Calculations on a neutral In-on-As antisite (site 1 of 2) in In5P2As2Sb (Cm) (supercell size: 30 atoms, reference: pure elements) with DFT (LDA) yield an E_form of 2.0 eV.

With DFT-r2SCAN, we obtain for a neutral Si-on-Nb antisite in Be2YNbSi2 (P-3m1) (+2% biaxial strain in the (0001) plane of the ordered structure, 24-atom supercell, referenced to the pure elements) (remark: doubtful: it includes the strain energy of another functional's geometry) an E_form of 3.8 eV.

With MACE-MPA-0+D3(BJ) (machine-learned potential), we obtain for a neutral Mo-site vacancy (site 1 of 4) in Mo4Se7Te (P3m1) (supercell size: 48 atoms, reference: pure elements) an E_form of 2.7 eV.

Calculations on a neutral interstitial H atom in Ga3AlN2P2 (Cm) (supercell size: 32 atoms, reference: pure elements) with DFT-r2SCAN yield an E_form of 1.0 eV.